With r²SCAN, we obtain for a (02-1)-oriented Mg5PtV12O36 surface [P-1, triclinic] a surface energy σ of 0.7 J/m².